First-principles data

Calculations on Ti4SnSb [P-6m2] with r²SCAN yield a DOS within ~0.2 eV of E_F of 1.085 states/eV per atom.